First-principles data

r2SCAN meta-GGA gives Ba2Cu2O3 (space group C2/m, monoclinic) an elastic constant C46 of 5.4 GPa.

r2SCAN meta-GGA predicts that BaGeH2O4 (space group Cc, monoclinic) has a hole effective mass at 4° from [101] of 4.6 m_e, a hole effective mass at 2° from [10−1] of 14 m_e and an effective hole mass parallel to b of 47 m_e.

r2SCAN meta-GGA gives BiMg2Pd (space group P4/mmm, tetragonal) a volume-normalized absorption cross section of a small nanosphere in water (400–700 nm) of 22 μm²/μm³ and a volume-normalized absorption cross section of a small nanosphere in water (700–1350 nm) of 2.0 μm²/μm³.

r2SCAN+rVV10 predicts that CsRbCuAs (space group Ama2) has a formation energy of -0.42 eV per atom.

r2SCAN shifted to the HSE06 gap gives FeAu2CrS4 (space group P-3m1) a refractive index at 589 nm (E ⊥ c) of 3.67 and a refractive index nc at 589 nm of 3.90.

r2SCAN shifted to the HSE06 gap gives F4KRh (space group C2/c, monoclinic) a principal refractive index at 589 nm (axis close to the bc-plane normal) of 1.70, an index of refraction at 589 nm for light polarized 4° from the c-axis of 1.80 and a refractive index at 589 nm for light polarized along b of 1.82.

r2SCAN meta-GGA gives NiAuAl2 (space group P4/mmm) a cell volume per atom of 13.8 Å^3/atom.

r2SCAN meta-GGA predicts that C4FeSc3 (space group Immm, orthorhombic) has a bulk resistivity times mean free path along the axis where the product is largest of 44.8 ×10⁻¹⁶ Ω m².